- anation of [Ru(H2O)6]³⁺ by NO2⁻ in aqueous medium to yield [Ru(NO2)(H2O)5]²⁺ and H2O, ligand, in any protonation state: nitrite: LC-ωPBE-D3(BJ)/SMD//B3LYP-D4 with no outer waters (remark: the same calculation in ωB97M-V/SMD missed its lab check; the method's mean absolute error on like measurements is 8.8 log units) binding constant expressed as log10 K at 25 °C 15.4
- the aqueous equilibrium [Al(H2O)6]³⁺ + C3H2O4²⁻ ⇌ [Al(C3H2O4)(H2O)4]⁺ + 2 H2O, ligand, in any protonation state: malonate: r²SCAN-D4/SMD//B3LYP-D4 with 12 explicit outer waters (remark: the same calculation in ωB97M-V/SMD missed its lab check; the method's mean absolute error on like measurements is 1.9 log units) binding constant expressed as log10 K at 25 °C 11.3
- binding of F⁻ to [CrF4(H2O)2]⁻ in water to give [CrF5(H2O)]²⁻ and H2O: PBE0-D3(BJ)/SMD//B3LYP-D4 with no outer waters (remark: the same calculation in ωB97M-V/SMD missed its lab check; the method's mean absolute error on like measurements is 8.8 log units) binding constant expressed as log10 K at 25 °C 9.6
- reaction [Mg(H2O)6]²⁺ + C2H3O2⁻ ⇌ [Mg(C2H3O2)(H2O)5]⁺ + H2O in aqueous solution, ligand, in any protonation state: acetate: ωB97M-V/C-PCM//B3LYP-D4 with no outer waters (remark: the same calculation in ωB97M-V/SMD missed its lab check) binding constant expressed as log10 K at 25 °C 11.1
- aqueous equilibrium [Ni(SO4)(H2O)5] + SO4²⁻ ⇌ [Ni(SO4)2(H2O)4]²⁻ + H2O, ligand, in any protonation state: sulfate: r²SCAN-D4/SMD//B3LYP-D4 with 12 explicit outer waters (remark: the same calculation in ωB97M-V/SMD missed its lab check; the method's mean absolute error on like measurements is 1.9 log units; a structure keeps a stray imaginary mode) binding constant expressed as log10 K at 25 °C 1.7
- the aqueous equilibrium [Ni(H2O)6]²⁺ + C3H4N2 ⇌ [Ni(C3H4N2)(H2O)5]²⁺ + H2O, ligand, in any protonation state: pyrazole: ωB97M-V/C-PCM//B3LYP-D4 with no outer waters (remark: the same calculation in ωB97M-V/SMD missed its lab check) binding constant expressed as log10 K at 25 °C 5.0
- aqueous equilibrium [CuF3(H2O)3]⁻ + F⁻ ⇌ [CuF4(H2O)]²⁻ + 2 H2O: PBE0-D3(BJ)/SMD//B3LYP-D4 with 12 explicit outer waters (remark: the same calculation in ωB97M-V/SMD missed its lab check; the method's mean absolute error on like measurements is 2.2 log units) binding constant expressed as log10 K at 25 °C -1.0
- aqueous reaction of [Cu(H2O)4]⁺ with C2H3N3 to form [Cu(C2H3N3)(H2O)2]⁺ and 2 H2O, ligand, in any protonation state: 1,2,3-triazole: PBE0-D3(BJ)/SMD//B3LYP-D4 with no outer waters (remark: the same calculation in ωB97M-V/SMD missed its lab check; the method's mean absolute error on like measurements is 8.8 log units) binding constant expressed as log10 K at 25 °C 6.1
- the aqueous equilibrium [Zn(H2O)6]²⁺ + SO4²⁻ ⇌ [Zn(SO4)(H2O)5] + H2O, ligand, in any protonation state: sulfate: ωB97M-V/SMD//B3LYP-D4 with 12 explicit outer waters (remark: this method missed its lab check; the method's mean absolute error on like measurements is 1.8 log units) binding constant expressed as log10 K at 25 °C 3.3, standard reaction free energy ΔG° at 25 °C -18.9 kJ mol⁻¹
- reaction [Co(H2O)6]²⁺ + CHN4⁻ ⇌ [Co(CHN4)(H2O)5]⁺ + H2O in aqueous solution, ligand, in any protonation state: tetrazolate: ωB97M-V/SMD//B3LYP-D4 with 12 explicit outer waters (remark: this method missed its lab check; the method's mean absolute error on like measurements is 1.8 log units) binding constant expressed as log10 K at 25 °C 4.5, standard reaction free energy ΔG° at 25 °C -25.7 kJ mol⁻¹
- aqueous equilibrium [Cu(H2O)4]⁺ + SO4²⁻ ⇌ [Cu(SO4)(H2O)3]⁻ + H2O, ligand, in any protonation state: sulfate: r²SCAN-D4/SMD//B3LYP-D4 with no outer waters (remark: the same calculation in ωB97M-V/SMD missed its lab check; the method's mean absolute error on like measurements is 8.8 log units) binding constant expressed as log10 K at 25 °C 9.1
- [In(H2O)6]³⁺(aq) + N2H4(aq) ⇌ [In(N2H5)(OH)(H2O)4]³⁺(aq) + H2O, ligand, in any protonation state: hydrazine: DLPNO-CCSD(T)/CBS//B3LYP-D4 plus ωB97M-V/SMD solvation with no outer waters (remark: the same calculation in ωB97M-V/SMD missed its lab check; the method's mean absolute error on like measurements is 9.5 log units) binding constant expressed as log10 K at 25 °C 5.5
- binding of C4H4O4²⁻ to [Cu(H2O)6]²⁺ yielding [Cu(C4H4O4)(H2O)5] + H2O in aqueous solution, ligand, in any protonation state: succinate: ωB97M-V/SMD//B3LYP-D4 with 12 explicit outer waters (remark: this method missed its lab check; the method's mean absolute error on like measurements is 1.8 log units) binding constant expressed as log10 K at 25 °C 6.8, standard reaction free energy ΔG° at 25 °C -38.7 kJ mol⁻¹
- C5H8NO2⁻ binding to [Ru(H2O)6]³⁺ in water to give [Ru(C5H8NO2)(H2O)4]²⁺ with release of 2 H2O, ligand, in any protonation state: L-prolinate: r²SCAN-D4/SMD//B3LYP-D4 with 12 explicit outer waters (remark: the same calculation in ωB97M-V/SMD missed its lab check; the method's mean absolute error on like measurements is 1.9 log units) binding constant expressed as log10 K at 25 °C 15.7
- reaction [Ni(H2O)6]²⁺ + NO3⁻ ⇌ [Ni(NO3)(H2O)5]⁺ + H2O in aqueous solution, ligand, in any protonation state: nitrate: PBE0-D3(BJ)/SMD//B3LYP-D4 with 12 explicit outer waters (remark: the same calculation in ωB97M-V/SMD missed its lab check; the method's mean absolute error on like measurements is 2.2 log units) binding constant expressed as log10 K at 25 °C 2.4
- the aqueous equilibrium [Cu(H2O)6]²⁺ + C2H3O2⁻ ⇌ [Cu(C2H3O2)(H2O)5]⁺ + H2O, ligand, in any protonation state: acetate: r²SCAN-D4/SMD//B3LYP-D4 with no outer waters (remark: the same calculation in ωB97M-V/SMD missed its lab check; the method's mean absolute error on like measurements is 8.8 log units) binding constant expressed as log10 K at 25 °C 12.2
- aqueous equilibrium [CdF3(H2O)2]⁻ + F⁻ ⇌ [CdF4]²⁻ + 2 H2O: PBE0-D3(BJ)/SMD//B3LYP-D4 with no outer waters (remark: the same calculation in ωB97M-V/SMD missed its lab check; the method's mean absolute error on like measurements is 8.8 log units) binding constant expressed as log10 K at 25 °C 8.4
- reaction [Mn(H2O)6]²⁺ + NO3⁻ ⇌ [Mn(NO3)(H2O)5]⁺ + H2O in aqueous solution, ligand, in any protonation state: nitrate: r²SCAN-D4/SMD//B3LYP-D4 with no outer waters (remark: the same calculation in ωB97M-V/SMD missed its lab check; the method's mean absolute error on like measurements is 8.8 log units) binding constant expressed as log10 K at 25 °C 2.1
- solution-phase equilibrium C3H10N2 + [Co(H2O)6]²⁺ ⇌ [Co(C3H10N2)(H2O)4]²⁺ + 2 H2O (solvent: water), ligand, in any protonation state: 1,3-diaminopropane: ωB97M-V/SMD//B3LYP-D4 with no outer waters (remark: this method missed its lab check; the method's mean absolute error on like measurements is 8.1 log units) binding constant expressed as log10 K at 25 °C 11.0, standard reaction free energy ΔG° at 25 °C -63.0 kJ mol⁻¹
- displacement of 2 H2O from [Mg(H2O)6]²⁺(aq) by C3H2O4²⁻(aq) to form [Mg(C3H2O4)(H2O)4](aq), ligand, in any protonation state: malonate: ωB97M-V/SMD//B3LYP-D4 with no outer waters (remark: this method missed its lab check; the method's mean absolute error on like measurements is 8.1 log units) binding constant expressed as log10 K at 25 °C 11.5, standard reaction free energy ΔG° at 25 °C -65.5 kJ mol⁻¹
- [Zn(NH3)(H2O)5]²⁺ + NH3 ⇌ [Zn(NH3)2(H2O)4]²⁺ + H2O in water: r²SCAN-D4/SMD//B3LYP-D4 with 12 explicit outer waters (remark: the same calculation in ωB97M-V/SMD missed its lab check; the method's mean absolute error on like measurements is 1.9 log units) binding constant expressed as log10 K at 25 °C 3.3
- reaction [Cd(H2O)7]²⁺ + CH2N5⁻ ⇌ [Cd(CH2N5)(H2O)5]⁺ + 2 H2O in aqueous solution, ligand, in any protonation state: 5-aminotetrazolate: ωB97M-V/SMD//B3LYP-D4 with 12 explicit outer waters (remark: this method missed its lab check; the method's mean absolute error on like measurements is 1.8 log units) binding constant expressed as log10 K at 25 °C 5.3, standard reaction free energy ΔG° at 25 °C -30.5 kJ mol⁻¹
- the aqueous equilibrium [CoCl3(H2O)3] + Cl⁻ ⇌ [CoCl4(H2O)2]⁻ + H2O: ωB97M-V/SMD//B3LYP-D4 with no outer waters (remark: this method missed its lab check; the method's mean absolute error on like measurements is 8.1 log units; a closed shell was kept, though an open one is lower; a structure keeps a stray imaginary mode) binding constant expressed as log10 K at 25 °C 4.0, standard reaction free energy ΔG° at 25 °C -22.7 kJ mol⁻¹
- reaction [Ga(HO2)2(H2O)4]⁺ + HO2⁻ ⇌ [Ga(HO2)3(H2O)2] + 2 H2O in aqueous solution, ligand, in any protonation state: peroxide: r²SCAN-D4/SMD//B3LYP-D4 with no outer waters (remark: the same calculation in ωB97M-V/SMD missed its lab check; the method's mean absolute error on like measurements is 8.8 log units) binding constant expressed as log10 K at 25 °C 16.4